Calculated properties

amorphous InGaZnO4 (cooled at 3 K/ps), 14 O atoms (those within 4 Å of the defect) at an O vacancy holding one H (charge +1; as H on metal; the missing O was bonded to 2 In and 1 Zn; nearest metals Zn at 2.1 Å, In at 2.1 Å, In at 2.1 Å, Ga at 3.0 Å and Zn at 3.5 Å) by r2SCAN (remark: not checked against measurements; a learned potential made the glass; without the cell's charged background, about 0.2 eV higher per unit of positive charge) → initial-state contribution to the mean oxygen 1s binding-energy shift from the same atoms in the absence of the defect 0.15 eV